compound & symmetry & functional & result \\
\hline
Cu2FeO4 & Imma & r2SCAN+U & elastic constant C44 71.6 GPa; elastic constant C55 67.3 GPa; elastic constant C66 65.2 GPa \\
C2Mn2Sr & I4/mmm & r2SCAN & abs(CQ) for Mn 48.6 MHz; highest ν_NQR(Mn) 14.6 MHz; zz component of the C electric-field-gradient tensor in its principal axis system 0.69 ×10²¹ V/m²; ηQ(C) 0.00 \\